In2AlGaSSe3 in Pm | HSE06+D3(BJ) | calculated energy gap 1.59 eV
Fr2SnI4 in I4/mmm | HSE12s | me* 0.18 mₑ
Cu2HgSiS2Se2 in Fmm2 | HSE | calculated max. energy gap near EF 1.348 eV | calculated ε(lowest unoccupied) − ε(highest occupied) 1.348 eV
calcium pyroniobate in Fd-3m, substitutional Rh on the Nb site, 1-in-8 replacement | SevenNet-l3i5 (machine-learned potential) | ΔE_sub 7.54 eV
Y2PtSi, (001)-oriented film, approximately 7 Å thick, indexed in the unit cell of the ordered structure | TM (remark: doubtful) | DOS within ~0.2 eV of EF 0.404 states/eV per atom
monoclinic tungsten trioxide in P21/c, substitutional Ir on the W site (site 2 of 2), 1-in-8 replacement | optB88-vdW (remark: doubtful: the moment doesn't fit the electron count, so bands are partly filled on this k-mesh) | total spin magnetic moment of the cell 2.333 Bohr magnetons | highest spin magnetic moment among all atomic sites 0.894 Bohr magnetons
Ta3Mo4Cr(110) in P4/mmm, slab thickness = 6.7 Å | HSEsol | calculated energy gap 0.00 eV
rock-salt niobium carbide, substitutional La on the Nb site, 1-in-27 replacement | HSE03 | DOS within ~0.4 eV of EF 0.308 states/eV per atom
Zr2VCu3 in R-3m | r²SCAN | mean atomic volume 15.7 A^3/atom
U2Ru2Sn in P4/mbm, substitutional Pb on the Sn site, 1-in-6 replacement | LDA+SOC (remark: doubtful: it includes the strain energy of another functional's geometry) | ΔE_sub 0.75 eV
Ca2MgPt4Si3 in P-4m2 | GGA-PBEsol | DOS within ~0.4 eV of EF 0.515 states/eV per atom
Zr2GaN in R-3m | WC | mean atomic volume 15.9 A^3/atom
hcp barium(0001), slab thickness = 7.1 Å | LDA | DOS within ~0.2 eV of EF 1.916 states/eV per atom
Sr3Ca2Sb3 in P63/mcm, neutral Sr-on-Ca antisite defect, 32-site supercell, all Δμ = 0 relative to the elemental phases | r2SCAN-L (remark: doubtful: it includes the strain energy of another functional's geometry) | defect formation energy -0.08 eV
Mg7TiH16 in Fm-3m, neutral Mg vacancy defect (site 1 of 2), 24-site supercell, all Δμ = 0 relative to the elemental phases | rMS-RPBEl | defect formation energy 1.81 eV
PtAg3(010) in C2/m, slab thickness = 8.5 Å | GGA-PBEsol | surface energy γ 1.41 J/m²